{"formula": "RbAg₂InBr₆", "sg": "R3", "xc": "r2SCAN+rVV10", "m* of holes parallel to the (001) plane [mₑ]": 2.3, "hole effective mass along the c axis [mₑ]": 1.1}